| compound | space group | system | method | result |
|---|---|---|---|---|
| MnTi$_2$O$_5$ | C2/c | - | r²SCAN+U | constant-volume specific heat capacity at 298 K 0.657 J/(g K) |
| HgLiPO4 | P-421m | electrons | r²SCAN+SOC | thermoelectric power (TEP) at 600 K with doping of 1e+18 per cubic centimetre -480 uV/K; thermoelectric power (TEP) at 600 K with doping of 1e+19 per cubic centimetre -286 uV/K; thermoelectric power (TEP) at 600 K with doping of 1e+20 per cubic centimetre -116 uV/K |
| MgCdSi2P4 | I-4 | - | r²SCAN+SOC | relaxation-time-normalized electrical conductivity of the undoped crystal parallel to the a axis at 900 K 0.00019 ×10¹⁸ per Ω m s; intrinsic c-axis conductivity per unit relaxation time (σ$_c$/τ) at T = 900 K 0.00015 ×10¹⁸ per Ω m s |
| CdBeTe$_2$ | Pna2$_1$ | - | r²SCAN+rVV10 | rms displacement of Cd along the a axis at 298 K 0.131 Å; rms displacement of Cd along the b axis at 298 K 0.126 Å; 298 K rms displacement ⟨u_c²⟩^(1/2) of cadmium atoms 0.125 Å; rms displacement of Be along the a axis at 298 K 0.114 Å; rms displacement of Be along the b axis at 298 K 0.115 Å; 298 K rms displacement ⟨u_c²⟩^(1/2) of beryllium atoms 0.113 Å |